Calculated properties

MgCo₃O₄ (Cm) | SevenNet-0 (machine-learned potential) | G_VRH: 24.79 GPa | isotropic Young's modulus in the Voigt–Reuss–Hill (VRH) scheme: 69.25 GPa | ν_VRH: 0.397 | isotropic aggregate V_P: 5.685 km/s | speed of sound (shear waves, polycrystal): 2.354 km/s | Debye temperature from elastic wave velocities: 343.5 K
AuCu₅I₆ (P3m1), -2% equibiaxial strain in (112̄0) | DFT-PBEsol | lattice parameter a: 4.209 angstrom | lattice constant c: 20.79 angstrom | volumetric mass density: 6.503 g/cm³ | avg. NN distance r_NN: 2.579 angstrom | shortest Cu–neighbor distance in the first coordination shell: 2.558 angstrom | maximum distance from Cu to its first-shell neighbors: 2.590 angstrom